PBEsol run on WNi3 in Pm-3n finished: mean atomic volume = 11.7 Å3/atom
optB88-vdW run on PdAl2 in Fm-3m finished: mean atomic volume = 17.7 Å3/atom